crystal, case, method, remark, d_min(Cl_ads-Au_surf) [Å], largest Δd(Si-Cl) on adsorption [Å]
trimethylchlorosilane (TMCS) adsorbed on clean Au(111), "molecular adsorption, coverage 0.86 nm⁻²", r²SCAN+rVV10, the real surface's reconstruction is left out, 3.01, 0.024